crystal, symmetry, case, method, result
rutile (titanium dioxide), -, "Mo_Ti, charge -1, spin 3/2, about D2h symmetry", r²SCAN on HSE06 geometries, summed spin population Σρ(Mo) 2.01 electrons; summed spin population Σρ(O) 0.35 electrons; summed spin population Σρ(Ti) 0.64 electrons
monoclinic ZrO2, P21/c, "Mo on Zr's site, charge -1, spin 3/2, about C1 symmetry", HSE06 hybrid DFT, summed spin population Σρ(Mo) 2.44 electrons; summed spin population Σρ(O) 0.48 electrons; summed spin population Σρ(Zr) 0.08 electrons